Q: What does DFT-r2SCAN give for Al2In3As5 (R3m) (+1% (0001) biaxial strain)?
A: The mean atomic volume is 27 Å3/atom.

Task: estimate the DFT-PBE result for HgZnSeTe (R3m).
Answer: ΔE_f -0.3 eV per atom

Task: estimate the DFT-r2SCAN result for NiPt3GeSi3 (Pm).
Answer: DOS near E_F (about ±0.2 eV) 0.262 states/eV per atom

Task: estimate the TPSS result for InScN2 (R-3m).
Answer: effective mass of electrons 0.69 m₀

Task: estimate the DFT (LDA) result for PbMo6S8 (R-3) (+2.4% (0001) biaxial strain) (remark: doubtful).
Answer: DOS near E_F (about ±0.4 eV) 0.502 states/eV per atom

Task: estimate the PBE0@PBE result for InGaAl2N4 (P3m1) (+3% uniaxial strain along [0001]).
Answer: calculated energy gap 2.6 eV

Q: What does DFT-r2SCAN give for SnKI2Br (Amm2) (under 6 GPa pressure)?
A: The lattice parameter a is 5.567 angstrom, the lattice parameter b is 11.63 angstrom, the unit-cell edge length c is 11.26 angstrom, the density is 4.479 g/cm3, the mean NN distance is 2.947 angstrom and the minimum first-shell coordination distance d_min of Br is 2.699 angstrom.

Task: estimate the MACE-MPA-0+D3(BJ) (machine-learned potential) result for Bi2Ru2O7 (Fd-3m) (-0.5% biaxial strain in the (110) plane).
Answer: E(ε) − E(0) 0.512 meV per atom and average in-plane normal stress (+ tensile, − compressive) -1.305 GPa